Calculated properties

Compound  Space group  System  Functional  Remark  Result
HgTl  Pm$\bar{3}$m, cubic  (110)-oriented surface, film 5.3 angstroms in thickness  DFT-PBEsol  -  DOS near E$_{F}$ (about ±0.2 eV) 0.538 states/eV per atom
Cu$_{2}$Ni  P$\bar{3}$m1, trigonal  (10$\bar{1}$1)-oriented surface, film 10.2 angstroms in thickness  mBEEF  -  DOS near E$_{F}$ (about ±0.2 eV) 0.644 states/eV per atom
Ta12Cr  R-3m  (10-11) surface, 9.2 Å film  HSE12  -  DOS near E$_{F}$ (about ±0.2 eV) 0.503 states/eV per atom
Al$_{5}$Ni$_{3}$PtRu  P4mm, tetragonal  (110)-oriented surface, film 8.4 angstroms in thickness  DFT-PBEsol  -  DOS near E$_{F}$ (about ±0.2 eV) 0.523 states/eV per atom
Al$_{2}$CuSc$_{3}$  P4/mmm, tetragonal  -  vdW-DF3-opt2  -  DOS near E$_{F}$ (about ±0.2 eV) 0.695 states/eV per atom
trinickel aluminide  Pmmn, orthorhombic  -  DFT-r2SCAN  -  DOS near E$_{F}$ (about ±0.2 eV) 1.210 states/eV per atom
Hf2ZrTiN4  R-3m  (11-20) surface, 7.9 Å film  DFT-HSE06  -  DOS near E$_{F}$ (about ±0.2 eV) 0.397 states/eV per atom
CaMn$_{2}$NP  -  (100)-oriented film, approximately 7 Å thick, indexed in the ordered unit cell, with Zn on the outermost Mn sites  DFT-PBEsol  -  DOS near E$_{F}$ (about ±0.2 eV) 0.644 states/eV per atom; spin polarization near the Fermi level -11.05 %; largest single-site spin moment (m$_{max}$) 0.563 μ_B
BiLa$_{2}$Te  R$\bar{3}$m, rhombohedral  (11$\bar{2}$0)-oriented surface, film 6.9 angstroms in thickness  r2SCAN+D4  -  DOS near E$_{F}$ (about ±0.2 eV) 0.455 states/eV per atom
Sr2Ag  -  (101) film, about 10 Å thick, with In for the outermost Sr  DFT-PBEsol  doubtful  DOS near E$_{F}$ (about ±0.2 eV) 0.791 states/eV per atom
ordered Mg$_{0.6}$Zn$_{0.4}$  Immm, orthorhombic  (100)-oriented surface, film 6.6 angstroms in thickness  MS0  doubtful  DOS near E$_{F}$ (about ±0.2 eV) 0.449 states/eV per atom
Mo$_{4}$Ta$_{5}$  I4/mmm, tetragonal  (110)-oriented surface, film 6.8 angstroms in thickness  DFT-HSE06  -  DOS near E$_{F}$ (about ±0.2 eV) 0.677 states/eV per atom
Co7Pt3  C2/m  (110) surface, 14.0 Å film  DFT-PBEsol  -  DOS near E$_{F}$ (about ±0.2 eV) 1.206 states/eV per atom; spin polarization near the Fermi level -66.15 %; largest single-site spin moment (m$_{max}$) 1.940 μ_B
SrCuGe  I41md  (110) surface, 12.1 Å film  r2SCAN+D3(BJ)-ATM  -  DOS near E$_{F}$ (about ±0.2 eV) 0.584 states/eV per atom
Cu$_{3}$Ir  P4/nmm, tetragonal  (100)-oriented surface, film 4.0 angstroms in thickness  DFT-PBEsol  -  DOS near E$_{F}$ (about ±0.2 eV) 0.652 states/eV per atom
V4W3  I4/mmm  (101) surface, 9.1 Å film  DFT-PBEsol  -  DOS near E$_{F}$ (about ±0.2 eV) 1.062 states/eV per atom